In5As3Sb2 (I-4m2) was studied in PBEsol, where its average volume per atom equals 30.7 Å³ per atom.